compound	symmetry	system	theory	remark	result
YOI	R-3m, no. 166	(0001) biaxial strain, ε = -1.2%	LDA	-	orientationally averaged effective hole mass (harmonic average) 0.638 mₑ
MgPb2SSe2	Cmc21	-	r2SCAN	-	orientationally averaged effective hole mass (harmonic average) 0.232 mₑ
Hg3Mg5S7Se	P3m1	+2% biaxial strain in the (0001) plane, other dimensions held	r2SCAN	-	orientationally averaged effective hole mass (harmonic average) 0.416 mₑ; E_strain 7.707 meV per atom; avg. in-plane stress (+ = tension) 2.492 GPa
ordered Rb0.5K0.5ClF6	R-3, no. 148	-	r2SCAN	-	orientationally averaged effective hole mass (harmonic average) 5.833 mₑ
ordered Rb0.5K0.5CO	Cmcm, no. 63	uniaxial strain ε = -3% along [010]	r2SCAN	doubtful	orientationally averaged effective hole mass (harmonic average) 2.418 mₑ
GaO (gallium oxide)	P41212, no. 92	-	HLE17	doubtful	orientationally averaged effective hole mass (harmonic average) 7.958 mₑ
ordered InBr0.8I0.2	C2/m, no. 12	sheared by +1.2% between the [001] and [010] axes	r2SCAN	doubtful	orientationally averaged effective hole mass (harmonic average) 0.304 mₑ
Cs4Cu2PSb	Amm2	-	PBEsol	-	orientationally averaged effective hole mass (harmonic average) 1.015 mₑ; polycrystalline shear modulus in the Voigt-Reuss-Hill approximation 6.74 GPa; Young's modulus E in the Hill approximation 17.94 GPa; isotropic Poisson ratio (VRH) 0.332; longitudinal acoustic velocity (polycrystalline average) 2.349 km s⁻¹
Be4Mg2SeTe5	Cm	at 3 GPa	BEEF-vdW	doubtful	orientationally averaged effective hole mass (harmonic average) 0.395 mₑ
CaB2F8	P-3m1, no. 164	(0001) biaxial strain, ε = -0.8%	rev-vdW-DF2	doubtful	orientationally averaged effective hole mass (harmonic average) 6.719 mₑ
Ba2Al2O5 (barium aluminum oxide)	P4/mmm, no. 123	at 10 GPa	PBEsol	doubtful	orientationally averaged effective hole mass (harmonic average) 0.928 mₑ
hexagonal GaS	-	uniaxial strain ε = +1.5% along [11-20]	r2SCAN+D4	-	orientationally averaged effective hole mass (harmonic average) 0.541 mₑ